First-principles data

Formula & Symmetry & Case & Method & Remark & Charge transition level ε(+1/0) at the dislocation core, relative to the bulk VBM [eV] & Charge transition level ε(0/-1) at the dislocation core, relative to the bulk VBM [eV] & Bulk defect level (+1/0) above E$_{v}$ [eV] & Bulk defect level (0/-1) above E$_{v}$ [eV] \\
\hline
silicon carbide & P6$_{3}$mc & V substituting for Si at the C-core vacancy-type Frank partial dislocation, 4H polytype, b = 1/4[0001], u = ⟨11-20⟩, stacking-fault plane (0001), lowest-energy core model found, linear defect density 1 per 12.3 Å & r²SCAN & not checked against measurements & 0.71 & 1.43 & 0.98 & 1.76 \\